Calculated properties

Q: What does hybrid DFT (HSE06) give for Mn4Be3Si3O12Se (space group P-43n) (remark: not the ground state)?
A: The average volume per atom is 12.6 Å^3/atom.

Task: estimate the hybrid DFT (HSE06) result for CdPb5S6 (space group P-3m1).
Answer: average volume per atom 25.4 Å^3/atom

Q: What does DFT (r2SCAN) give for NbSiSb (space group P4/nmm)?
A: The average volume per atom is 18.3 Å^3/atom.

Q: What does DFT (r2SCAN) give for In3ZnAg3 (space group P63/mmc)?
A: The average volume per atom is 20.4 Å^3/atom.

Task: estimate the SevenNet-0 (machine-learned potential) result for PdCr3 (space group Pm-3n).
Answer: average volume per atom 12.8 Å^3/atom

Q: What does hybrid DFT (HSE06) give for ordered ZrTa0.5Nb1.5N (space group Imma)?
A: The average volume per atom is 15.2 Å^3/atom.

Q: What does MS-PBEl give for In2ZnPdIr2Ti2Hf (space group Amm2)?
A: The average volume per atom is 16.9 Å^3/atom.

Q: What does MACE-MPA-0 (machine-learned potential) give for CrFe4Ir4 (space group I4/mmm)?
A: The average volume per atom is 13.2 Å^3/atom.

Q: What does DFT (r2SCAN) give for AgPdSrSi2 (space group I-4m2)?
A: The average volume per atom is 19.2 Å^3/atom.

Q: What does DFT-LDA give for CsBrF (space group I4/mmm)?
A: The average volume per atom is 27.7 Å^3/atom.

Task: estimate the DFT (r2SCAN) result for RuCo3Cr12 (space group Fm-3).
Answer: average volume per atom 11.3 Å^3/atom

Q: What does AM05 give for LiK2BP2 (space group C2/m)?
A: The average volume per atom is 24.5 Å^3/atom.

Q: What does r2SCAN+D3(BJ) give for SrPF (space group Cmcm)?
A: The average volume per atom is 18.9 Å^3/atom.

Q: What does MACE-MPA-0 (machine-learned potential) give for Ge2HfTiO6 (space group R3m)?
A: The average volume per atom is 13.7 Å^3/atom.

Task: estimate the DFT (PBEsol) result for YZr3C2S2 (space group P3m1).
Answer: average volume per atom 15.8 Å^3/atom

Q: What does MACE-MPA-0 (machine-learned potential) give for ordered In0.75Ga0.25As0.5Sb0.25P0.25 (space group C2)?
A: The average volume per atom is 28.7 Å^3/atom.